First-principles data

[r2SCAN on r2SCAN+rVV10 geometries] adsorbate-free Ta (110) facet, surface Ta atom (bonded to 10 Ta, and to 2 O of the adsorbate; 0.1 Å above the adsorbate-free surface's top heavy atom) beside reacted H2O2 (split into 2 × OH (on Ta)), surface coverage 0.81 nm⁻² (remark: other products may be lower): Bader effective charge of tantalum in the ground state = 0.40 e, Bader charge of Ta with the core hole (hole charge included) = -0.28 e
[r2SCAN on r2SCAN+rVV10 geometries] distorted form of the adsorbate-free c-TaN(100) surface, surface Ta atom (bonded to 5 N, and to Cl of the adsorbate; 0.7 Å below the adsorbate-free surface's top heavy atom; one of 2 alike) beside intact adsorbed MoOCl4, surface coverage 0.65 nm⁻² (remark: the thin slab distorts; the surface is metastable, as it has a lower form; partly dissociated, with a bond stretched by over 18%; at best metastable, as a reacted form is lower): Bader effective charge of tantalum in the ground state = 1.99 e, Bader charge of Ta with the core hole (hole charge included) = 1.49 e